Calculated properties

V2FeRuAs2 (vanadium iron ruthenium arsenide) (space group Pm), Mössbauer hyperfine parameters of 57Fe by DFT (r2SCAN) -> mean isomer shift δ (vs. α-Fe) -0.05 mm/s
CsMgFe2I8 (cesium magnesium iron iodide) (space group P1), Mössbauer hyperfine parameters of 57Fe by r²SCAN+rVV10 -> mean isomer shift δ (vs. α-Fe) 0.51 mm/s
Mn4Fe2Sb3 (manganese iron antimonide) (space group P-4m2), Mössbauer hyperfine parameters of 57Fe by DFT (r2SCAN) -> mean isomer shift δ (vs. α-Fe) 0.57 mm/s
KSrFe2I8 (potassium strontium iron iodide) (space group P1), Mössbauer hyperfine parameters of 57Fe by r²SCAN+rVV10 -> mean isomer shift δ (vs. α-Fe) 0.62 mm/s